Calculated properties

Formula; Space group; System; observed; Method; Remark; Specific surface energy [J m⁻²]
Ta4PtZn2 (20-21) surface; P6/mmm; -; -; DFT (r2SCAN); -; 2.5
B5AsP4 (312) surface; I-4; -; -; r2SCAN+rVV10; -; 2.2
galena (lead sulphide); -; (110) face; -; r2SCAN+rVV10; -; 0.5
InGaF4; P21/c; (011) surface; -; DFT (r2SCAN); -; 0.3
Pd3Ga2Sn4 (10-11) surface; P-3m1; -; -; DFT (r2SCAN); -; 0.6
ZrPt12 (110) surface; I4/mmm; -; -; DFT (r2SCAN); perhaps lowered by a distortion; 1.3
K2BaHfW2O9 (01-12) surface; P3m1; -; -; DFT (r2SCAN); -; 1.1
η-diiron carbide (110) surface; -; -; -; DFT (r2SCAN); -; 2.0
Rb2Ta2WTeO12 (100) surface; C2/m; -; -; DFT (r2SCAN); -; 1.0
Ca2CuAlO4 (210) surface; P4/mmm; -; -; DFT (r2SCAN); -; 1.2
WBSe3; P-3m1; (0001) surface; -; r2SCAN+rVV10; -; 0.2
HfTaMn4; P-6m2; (10-11) surface; -; DFT (r2SCAN); -; 2.4
CuTcO4 (001) surface; Pbcn; -; -; r2SCAN+U+rVV10; -; 0.6
PtCu (10-11) surface; P-6m2; -; -; DFT (PBEsol); -; 2.0
HgCd2F6 (10-10) surface; P-6; -; -; r2SCAN+rVV10; -; 0.7
Nb3N (021) surface; Pnma; -; -; DFT (r2SCAN); -; 2.7
Ba2O(O2); Pbcn; (110) face; -; DFT (r2SCAN); -; 0.5
AgAsO3 (210) surface; F-43m; -; -; DFT (r2SCAN); -; 0.8
TaNbN3 (001) surface; Pmmn; -; -; DFT (r2SCAN); -; 1.5
Al2Cr3N6; P6322; (11-21) surface; -; DFT (r2SCAN); may be polar; 2.6
Bi2In3O5F5; P-1; (10-1) surface; -; DFT (r2SCAN); -; 0.8
Ti3Au2N2 (0001) surface; R-3m; -; -; DFT (r2SCAN); -; 1.1
caesium nitrate (210) surface; Pnma; -; -; r2SCAN+rVV10; -; 0.2
2H-elemental silver (10-11) surface; -; -; Ag (Fm-3m): mean surface energy 1.14 J/m² (crystal-vapor); DFT (r2SCAN); -; 1.0